Simulation summary

BiSbSe3 in No. 160 / PBE+D3(BJ) / elastic constant C44 29.93 GPa
ZnSnBr6, two-dimensional (2D) nanosheet / RPBE+D3 / electron affinity 5.04 eV
anatase TiO2 in I41/amd / DFT (LDA) / lowest optical phonon at the zone centre (negative if imaginary) 156.5 cm⁻¹
Gd2O3 in No. 206 / DFT (PBE) / hole mass (harmonic mean over directions) 1.663 m_e / largest spin moment on one atom 6.802 μB